{"formula": "Pd2Ag3Au", "sg": "P-3m1", "xc": "r2SCAN", "N(EF) [per eV per atom]": 0.38}
{"formula": "Hf2PtN", "sg": "Cmcm", "xc": "r2SCAN", "N(EF) [per eV per atom]": 0.60}
{"formula": "rhombohedral Y2Fe17N3", "sg": "R-3m, rhombohedral", "xc": "r2SCAN", "N(EF) [per eV per atom]": 0.41}
{"formula": "V3AlB4", "sg": "Pmmm, orthorhombic", "xc": "r2SCAN", "N(EF) [per eV per atom]": 0.45}
{"formula": "La2Ni5Ir5", "sg": "Pmmm", "xc": "r2SCAN", "N(EF) [per eV per atom]": 0.80}
{"formula": "Ca2IrSi2", "sg": "P4/mbm, tetragonal", "xc": "r2SCAN", "N(EF) [per eV per atom]": 0.31}
{"formula": "BaYPd8B2", "sg": "P6/mmm, hexagonal", "xc": "r2SCAN", "N(EF) [per eV per atom]": 0.25}
{"formula": "MgNi", "sg": "Pm-3m, cubic", "xc": "r2SCAN", "N(EF) [per eV per atom]": 0.31}
{"formula": "PdRhO3", "sg": "Cmmm, orthorhombic", "xc": "r2SCAN", "N(EF) [per eV per atom]": 0.28}
{"formula": "LaYSb", "sg": "P4/nmm, tetragonal", "xc": "r2SCAN+rVV10", "N(EF) [per eV per atom]": 0.74}
{"formula": "Sr2NiPdN", "sg": "P4/mmm, tetragonal", "xc": "r2SCAN", "N(EF) [per eV per atom]": 0.37}
{"formula": "Sr2Pd4AuGa3", "sg": "P-4m2, tetragonal", "xc": "r2SCAN", "N(EF) [per eV per atom]": 0.46}
{"formula": "NbRu5Si4", "sg": "P4/mmm", "xc": "r2SCAN", "N(EF) [per eV per atom]": 0.35}
{"formula": "Sc4SiSeS2", "sg": "P2/m, monoclinic", "xc": "r2SCAN", "N(EF) [per eV per atom]": 0.36}
{"formula": "Ta3Ir4Ga", "sg": "Pmmm, orthorhombic", "xc": "r2SCAN", "N(EF) [per eV per atom]": 0.60}
{"formula": "HfAu6Zn6", "sg": "P6/mmm, hexagonal", "xc": "r2SCAN", "N(EF) [per eV per atom]": 0.21}